According to LAK on r²SCAN geometries, an O atom (bonded to 1 In and 2 Ga at 1.94 to 2.19 Å) in amorphous In-Ga oxide (In:Ga = 1:2) (defect-free, quenched sample 3) (remark: such values missed their lab check; a learned potential made the glass) has a C_Q(¹⁷O) of 2.85 MHz.
At the r²SCAN+rVV10 level, a freestanding Hf₀.₅Zr₀.₅O₂ membrane with (011) faces and 8 cation layers, derived from the polar oIII polymorph (Pca2_1) (polar axis c, Hf and Zr in alternate planes, with 3 HCl taken up on each face per 37 Å² cell) (remark: not checked against measurements; it may have no barrier to the lower form; some molecules are loosely bound and turn easily; sensitive to the arrangement of H; only metastable) shows an E_vac(P+ face) − E_vac(P− face) of -0.62 eV.
At the G0W0@ωB97X-D3(BJ)//ωB97X-D3(BJ) level, gaseous AuF (name: gold monofluoride) (remark: not checked against measurements) shows a BE of occupied level 1 (levels counted from the highest, degeneracies grouped) of 10.9 eV, a BE of occupied level 2 (levels counted from the highest, degeneracies grouped) of 11.3 eV, a BE of occupied level 3 (levels counted from the highest, degeneracies grouped) of 12.2 eV, a BE of occupied level 4 (levels counted from the highest, degeneracies grouped) of 13.7 eV, a BE of occupied level 5 (levels counted from the highest, degeneracies grouped) of 14.5 eV and a BE of occupied level 6 (levels counted from the highest, degeneracies grouped) of 33.6 eV.
According to rev-vdW-DF2, Rh(cod)* → Rh(cyclo[CH₂CH₂CHCHCH₂CHCHCH])* + H* on Rh(100) (cod: 1,5-cyclooctadiene) (remark: this method puts whole depositions too far uphill) has a ΔrE for separately adsorbed species of 0.06 eV.